Computed values

monoclinic MoBr4 [C2/m, No. 12] (ε_[001] = +1.6%, uniaxial) was studied in r²SCAN+rVV10, where its longest distance from Br to its first shell of neighbours equals 2.653 Å. Within r²SCAN+rVV10, Ge3S2Te4 [P3m1] (at 2 GPa) is found to have a volume of 23.9 Å³/atom. Within HSE03, rhombohedral In2S2Se [R-3m, No. 166] (lattice fixed to that of Sb2S2Se) is found to have a theoretical smallest direct gap of 1.377 eV. Within PBEsol, orthorhombic Mg12Ag2AlGa [Cmmm, No. 65] is found to have a longest distance from Al to its first shell of neighbours of 3.211 Å.